AgGe2TeSe2 (Cmc2_1) | r2SCAN+rVV10 | interband ε2 (0.5 eV) 17 | interband ε2 (0.75 eV) 9.4 | interband ε2 (1 eV) 8.9 | interband ε2 (1.25 eV) 7.5 | interband ε2 (1.5 eV) 5.2 | interband ε2 (2 eV) 1.9
Cr3GaC (Pm-3m) | r²SCAN | interband ε2 (0.5 eV) 4.4 | interband ε2 (0.75 eV) 13 | interband ε2 (1 eV) 12 | interband ε2 (1.25 eV) 12 | interband ε2 (1.5 eV) 23 | interband ε2 (2 eV) 21
AgCu8Mg3 (P3m1) | r²SCAN | interband ε2 (3 eV) 6.3 | interband ε2 (5 eV) 3.7
ZnAu11Sr (C2/m) | r²SCAN | interband ε2 (0.5 eV) 84 | interband ε2 (0.75 eV) 50 | interband ε2 (1 eV) 38 | interband ε2 (1.25 eV) 32 | interband ε2 (1.5 eV) 20 | interband ε2 (2 eV) 9.8
Pt2Pd3Ta2 (C2/m) | r²SCAN | interband ε2 (0.5 eV) 33 | interband ε2 (0.75 eV) 24 | interband ε2 (1 eV) 22 | interband ε2 (1.25 eV) 22 | interband ε2 (1.5 eV) 23 | interband ε2 (2 eV) 24
Ga2Sr2Ge3 (Cmcm) | r²SCAN | interband ε2 (3 eV) 16 | interband ε2 (5 eV) 5.8
YSc2CBi (P4/mmm) | r²SCAN | interband ε2 (3 eV) 9.7 | interband ε2 (5 eV) 10
C18H16IS8 (P-1) | r2SCAN+rVV10 | interband ε2 (0.5 eV) 0.69 | interband ε2 (0.75 eV) 0.87 | interband ε2 (1 eV) 0.07 | interband ε2 (1.25 eV) 0.00 | interband ε2 (1.5 eV) 0.21 | interband ε2 (2 eV) 1.3